DFT results

Crystal & Symmetry & Theory & Largest spin moment within a sphere [μB] \\
\hline
GdNi2P2 & I4/mmm, #139 & DFT-r2SCAN & 7.03 \\